Calculated properties

single Mo atom on free-standing graphene with a V_C monovacancy, 6% biaxial tensile strain / r2SCAN+rVV10 (remark: not checked against measurements; leaving the opening costs more) / through-plane migration barrier across the sheet from the landing site 1.65 eV
ZrO2 (polar orthorhombic Pca2₁) doped with Sr on 3.12% of the cation sublattice and charge-balanced by vacancies on 1.56% of O sites, (111)-oriented film at -3% biaxial strain, single Zr31SrO63 special quasirandom structure / HSE06 on r2SCAN+rVV10 geometries (remark: not checked against measurements) / theoretical bandgap (counting any defect levels) 5.1 eV
Hf0.5Zr0.5O2 (polar orthorhombic Pca2₁) doped with Cr on 6.25% of the cation sublattice and charge-balanced by vacancies on 1.56% of O sites, at zero stress, single quasirandom Hf15Zr15Cr2O63 supercell without domain walls, tensor axes: 1 long axis, 3 along P (P = 0 in fluorite) / r2SCAN (remark: not checked against measurements) / e33 piezoelectric coefficient -1.49 C/m² / e31 piezoelectric coefficient -1.59 C/m² / e32 piezoelectric coefficient -1.40 C/m² / e15 piezoelectric coefficient -0.27 C/m² / e24 piezoelectric coefficient 0.59 C/m²
gas-phase reaction [Ca(NMe2)2]2 → 2 Ca(NMe2)2 / ωB97M(2)//PBE0-D3(BJ) (remark: not checked against measurements) / enthalpy of dissociation at 298 K 277.8 kJ/mol